* AgAl₃As₂Te₂ [P4̄m2]: HSE06 complexity factor of the holes in HSE06 2.3, hole mass in HSE06, in the lightest direction 0.47 mₑ, hole mass in HSE06, in the heaviest direction 3.26 mₑ, least vertical distance from the holes' band to the next, near its edge, in HSE06 0.13 eV, assured complexity factor of the holes in HSE06 0.9, assured density-of-states mass of the holes in HSE06 0.55 mₑ
* BiHgO3 [R3]: r²SCAN volume 14.9 Å³ per atom
* MgB [R-3m]: r2SCAN+rVV10 volume 12.6 Å³ per atom
* ZrVSi [P4/nmm]: r²SCAN (remark: the magnetic order is undecided) net magnetic moment 0.00 μB per atom